| Crystal | System | Method | Remark | Result |
|---|---|---|---|---|
| amorphous InGaZnO4 of low density (5.24 g/cm³) | O atom (bonded to 2 In and 2 Zn; 3.41 Å from the defect) at interstitial H (charge -1; as a hydroxyl; nearest metals Zn at 2.5 Å, In at 2.7 Å, In at 2.7 Å, Zn at 3.1 Å and In at 3.3 Å) | r2SCAN | such values missed their lab check; a learned potential made the glass; it may ionize in a larger cell; metals trap two of the electrons, and in HSE06 such forms are almost never as stable as charge +1; includes a lasting rearrangement of the glass | ¹⁷O quadrupolar coupling constant C_Q 1.53 MHz; EFG asymmetry parameter η 0.74 |
| non-crystalline In–Ga–Zn oxide with [In]:[Ga]:[Zn] = 3:1:2 | O atom (bonded to 2 In and 1 Zn at 2.00 to 2.18 Å), defect-free, quenched sample 5 | HSE06 on r²SCAN geometries | such values missed their lab check; a learned potential made the glass | ¹⁷O quadrupolar coupling constant C_Q 4.74 MHz |
| non-crystalline In–Ga–Zn oxide with [In]:[Ga]:[Zn] = 2:2:1 | O atom (bonded to 2 In and 1 Ga; to 2 In, 1 Ga and 1 Zn without the defect; 3.74 Å from the defect) at interstitial H (charge +1; as a hydroxyl; nearest metals Ga at 2.3 Å, Ga at 2.4 Å, Ga at 2.6 Å, Zn at 2.7 Å and In at 2.7 Å) | LAK on r²SCAN geometries | such values missed their lab check; a learned potential made the glass; the sign means little, as η is near 1 | ¹⁷O quadrupolar coupling constant C_Q -4.05 MHz |
| Ga2O3 in the amorphous phase | O atom (bonded to 3 Ga; 3.22 Å from the defect) at an O vacancy holding one H (charge -1; as H on metal; the missing O was bonded to 3 Ga; nearest metals Ga at 1.1 Å, Ga at 1.6 Å, Ga at 2.5 Å, Ga at 3.1 Å and Ga at 3.4 Å) | HSE06 on r²SCAN geometries | such values missed their lab check; a learned potential made the glass; metals trap two of the electrons, and in HSE06 such forms are almost never as stable as charge +1 | ¹⁷O quadrupolar coupling constant C_Q 6.05 MHz |
| amorphous indium-gallium oxide (3:1 In:Ga) | O atom (bonded to 2 In and 2 Ga; to 1 In and 2 Ga without the defect; 2.66 Å from the defect) at an O vacancy holding two H (charge 0; as two H on metals; the missing O was bonded to 1 In and 2 Ga; nearest metals Ga at 1.9 Å, Ga at 2.0 Å, In at 2.3 Å, In at 3.2 Å and Ga at 3.2 Å) | HSE06 on r²SCAN geometries | such values missed their lab check; a learned potential made the glass | ¹⁷O quadrupolar coupling constant C_Q -2.38 MHz |
| In2O3 in the amorphous phase | O atom (bonded to 3 In; 3.82 Å from the defect) at an O vacancy holding one H (charge +1; as H on metal; the missing O was bonded to 3 In; nearest metals In at 1.9 Å, In at 2.3 Å, In at 2.4 Å, In at 3.4 Å and In at 4.0 Å) | HSE06 on r²SCAN geometries | such values missed their lab check; a learned potential made the glass | ¹⁷O quadrupolar coupling constant C_Q 4.07 MHz |
| non-crystalline In–Ga–Zn oxide with [In]:[Ga]:[Zn] = 1:1:2 | O atom (bonded to 2 In and 2 Zn; 2.59 Å from the defect) at an O vacancy holding two H (charge 0; as two H on metals; the missing O was bonded to 3 In and 1 Zn; nearest metals In at 2.1 Å, Zn at 2.3 Å, In at 2.5 Å, In at 2.6 Å and Zn at 3.4 Å) | LAK on r²SCAN geometries | such values missed their lab check; a learned potential made the glass; includes a lasting rearrangement of the glass | ¹⁷O quadrupolar coupling constant C_Q 1.45 MHz |
| amorphous In-Ga oxide (In:Ga = 1:5) | O atom (bonded to 1 In and 2 Ga; 3.93 Å from the defect) at interstitial H (charge +1; as a hydroxyl; nearest metals Ga at 2.5 Å, Ga at 2.5 Å, Ga at 2.7 Å, Ga at 2.8 Å and Ga at 3.1 Å) | LAK on r²SCAN geometries | such values missed their lab check; a learned potential made the glass | ¹⁷O quadrupolar coupling constant C_Q 5.21 MHz |